First-principles data

BaGa3SbO5 (P1) was studied in r²SCAN, where its theoretical band gap E_g equals 0.24 eV.